{"formula": "Sc2Ti2O7", "sg": "C2/m, No. 12", "xc": "DFT (r2SCAN)", "calculated band-gap energy [eV]": 4.19}
{"formula": "CdAl2Te4", "sg": "I-42m, No. 121", "measured": "CdAl2Te4 (tetragonal): density = 5.1 g/cm³", "xc": "DFT (r2SCAN)", "volumetric mass density [g/cm³]": 4.90, "signed distance to the hull of all other phases (positive above) [meV per atom]": 18, "E_coh [eV atom⁻¹]": 3.04}